We ran r²SCAN on chalcopyrite BeSnAs2 [I-42d] and found that its V/N is 22.3 Å³ per atom.

When Sr2GaGeP [P21/m] is calculated with HSE06, the calculated E_g (direct) is 0.93 eV, the calculated band gap with SOC is 0.44 eV, the D_calc is 4.04 g cm⁻³ and the energy above the convex hull of competing phases is 35 meV/atom.